Simulation summary

Be8 O7 P1 (Cm, no. 8), dopants on mutually distant sites / DFT-LDA / theoretical largest energy gap near the Fermi level: 4.040 eV / theoretical E_LUMO − E_HOMO: 0.000 eV
Mg2Cd3STe4 (R3m), (11-20) surface, 6.7 Å film / r²SCAN / specific surface energy: 0.32 J m-2
L21 TiCu2Al, Ta_Cu, substitution level 1/16 / r²SCAN+D3(BJ) / density of states within about 0.4 eV of the Fermi energy: 0.445 states/eV per atom
ordered CaAlSi0.5Ge0.5O4F (C2, no. 5) / GGA-PBEsol / heat of formation: -3.00 eV/atom